Simulation summary

Within B3LYP-D4/C-PCM with 12 explicit outer waters, aqueous [Mg(SO4)(OH)(H2O)4]⁻ (octahedral, singlet, ligand bound by 1 sulfuryl O; ligand, in any protonation state: sulfate) is found to have an average Mg–O bond length to the ligand's sulfuryl O atoms of 2.126 Å, a mean Mg–O(hydroxo) distance of 2.023 Å, a mean magnesium–oxygen distance for inner-sphere water ligands of 2.125 Å, a count of donated hydrogen bonds to outer-sphere water of 6 and a number of solute–outer water hydrogen bonds with the solute as acceptor of 9.